DFT results

| Formula | Symmetry | System | Functional | Remark | Conduction band minimum below the vacuum level [eV] | experiment |
|---|---|---|---|---|---|---|
| orthorhombic B<sub>3</sub>NP<sub>2</sub>(100) slab | Imm2, #44 | 6.0 Å film | PBEsol | - | 4.73 | - |
| wurtzite cadmium sulfide(11-20) slab | - | 6.3 Å film | HSE06@PBE | - | 3.90 | CdS (P63mc): electron affinity 4.5 eV (n-type) |
| zinc-blende HgSe | F-43m | (110) surface, 10.9 Å film | PBEsol+D3 | - | 4.81 | - |
| tetragonal TiBrCl(100) slab | P4/nmm, #129 | 6.9 Å film | PBEsol | - | 3.72 | - |
| rhombohedral MoSeTe | R3m, #160 | free-standing 2D crystal, 1 layer | r2SCAN | doubtful | 3.38 | - |
| zirconia | - | (010) slab, about 8 Å thick, with Ti for the outermost Zr | revPBE | - | 2.56 | - |
| BiSb3Te6 | - | neutral Te vacancy (site 5 of 6) in a sheet, 20-atom cell | LDA | doubtful | 4.57 | - |
| WZ indium phosphide(10-10) slab | - | 10.7 Å film | PBE | - | 3.93 | InP (zincblende, F-43m): electron affinity 4.35 eV (300 K) |